Q: What does LDA on r²SCAN geometries give for shear displacement of 1/2[11-1] across the (112) slip plane in NiGa in Pm-3m, #221 (remark: not checked against measurements)?
A: The generalised stacking fault energy at complete slip, with relaxation restricted to the normal direction is 735 mJ/m².

Q: What does RPBE on r²SCAN geometries give for shear displacement of 1/2[1-11] across the (110) slip plane in IrAl in Pm-3m, #221 (ε_zz = +3% (z ∥ plane normal), enthalpy at the corresponding fixed σ_zz) (remark: not checked against measurements)?
A: The generalised stacking fault energy at complete slip, with relaxation restricted to the normal direction is 779 mJ/m².

Task: estimate the RPBE on r²SCAN geometries result for shear displacement of 1/2[1-11] across the (110) slip plane in RhAl in Pm-3m, #221 (ε_zz = +3% (z ∥ plane normal), enthalpy at the corresponding fixed σ_zz) (remark: not checked against measurements).
Answer: generalised stacking fault energy at complete slip, with relaxation restricted to the normal direction 774 mJ/m²

Q: What does RPBE on r²SCAN geometries give for shear displacement of 1/6[11-2] across the (111) slip plane in Pt3Ti in Pm-3m, #221 (slip between atomic layers separated by 2.26 Å) (remark: not checked against measurements)?
A: The generalised stacking fault energy at complete slip, with relaxation restricted to the normal direction is 532 mJ/m².

Task: estimate the RPBE on r²SCAN geometries result for shear displacement of 1/6[11-2] across the (111) slip plane in Pt in Fm-3m, #225 (ε_zz = +3% (z ∥ plane normal), enthalpy at the corresponding fixed σ_zz) (remark: not checked against measurements).
Answer: generalised stacking fault energy at complete slip, with relaxation restricted to the normal direction 196 mJ/m²